Compound; System; Theory; Remark; Result
Si(001)(2×1)-H; "band of the bend of GeH bonded to two Si (the lower in wavenumber of 2 such; one mode per cell) at the reacting site after the step H* + H* → H2(g) (with both atoms from the first of two neighbouring top atoms that aren't dimerised (SiH-H and GeH-H); each site atom also has an outer H), 2.4 nm² cell"; r²SCAN+rVV10; the product may have lower forms; "vibrational frequency in the harmonic approximation 490 1/cm; harmonic wavenumber with deuterium substituted for hydrogen 347 1/cm"
α-cristobalite SiO2(101) with 4.9 Si-CH3 per nm²; band of the symmetric C-H stretch of CH3 bonded to Si (8 modes per cell), 1.6 nm² cell; DFT (PBEsol); such values missed their lab check in r2SCAN+rVV10; harmonic vibrational frequency (intensity-weighted average) 2960 1/cm